First-principles data

We ran HSE06 on Ca2HfZrN4 in I-4m2, No. 119 and found that its calculated direct gap Eg^dir is 1.00 eV and its bandgap calculated with spin–orbit coupling (SOC) is 0.96 eV.

When CaCo2GeO6 in R-3, No. 148 is calculated with r2SCAN+rVV10, the calculated direct gap Eg^dir is 2.41 eV.

When CsCuSe4 in P2_12_12_1, No. 19 is calculated with r2SCAN+rVV10, the calculated direct gap Eg^dir is 1.49 eV.

When HfTi2GeO8 in C2, No. 5 is calculated with r²SCAN, the calculated direct gap Eg^dir is 3.27 eV.